At the HSE06 with spin–orbit coupling level, hole carriers in zircon-type ScVO4 (#141) shows a thermopower at 300 K for a doping level of 1e+18 cm⁻³ of 669 μV/K, a thermopower at 300 K for a doping level of 1e+19 cm⁻³ of 471 μV/K, a thermopower at 300 K for a doping level of 1e+20 cm⁻³ of 276 μV/K and a thermopower at 300 K for a doping level of 1e+21 cm⁻³ of 106 μV/K.